With r²SCAN+rVV10, we obtain for isolated Co_ad on Cu(100) with a 1/4 ML C adlayer (remark: not checked against measurements; the added element's arrangement is assumed) a minimum activation energy for surface diffusion by hopping of 0.243 eV.
Calculations on a single Mn adatom on Pt(111) under 1.5% of biaxial compression with r²SCAN+rVV10 (remark: not checked against measurements) yield a minimum activation energy for surface diffusion by hopping of 0.151 eV.